{"compound": "cinnabar-type HgSe", "method": "PET-OMat-S+D3(BJ) (machine-learned potential)", "remark": "doubtful", "mean lattice thermal conductivity at 300 K [W/(m K)]": 0.660, "lattice thermal conductivity across the c axis at 300 K [W/(m K)]": 0.630, "lattice thermal conductivity along the c axis at 300 K [W/(m K)]": 0.720, "mean lattice thermal conductivity at 300 K with a single isotope of each element [W/(m K)]": 0.663, "observed": "HgSe (F-43m): thermal conductivity 1 W/(m K) (300 K), thermal conductivity 0.01 W/(cm K) (300 K, lattice part)"}
{"compound": "Zn", "space_group": "Fm-3m", "method": "optB88-vdW", "density of states within about 0.2 eV of the Fermi level [states/eV per atom]": 0.321, "Drude plasma energy (mean over directions) [eV]": 12.21, "resistivity times mean free path, ρλ (mean over directions) [10⁻¹⁶ Ω m²]": 5.523, "observed": "Zn (P63/mmc): plasma energy 10.01 eV"}